{"formula": "ScCd2LiTe4", "sg": "I-42m, No. 121", "xc": "DFT-PBEsol", "remark": "doubtful", "hole mass (harmonic mean over directions) [m_e]": 0.734}